Q: What does MACE-MPA-0+D3(BJ) (machine-learned potential) give for In2AlGaP3As in Pm?
A: The energy of mixing from In2Ga2P3As and In2Al2P3As in the R3m structure is 0.756 meV/atom.